First-principles data

## NiPdAs$_{4}$ (P2$_{1}$/c)
r2SCAN+rVV10 results
highest Drude plasma frequency along any direction: 2.30 eV